{"formula": "AgSnGe2Te4", "sg": "P2/m", "case": "+0.75% uniaxial strain along [010]", "xc": "PET-OMat-S (machine-learned potential)", "mean atomic volume [Å3/atom]": 27.9}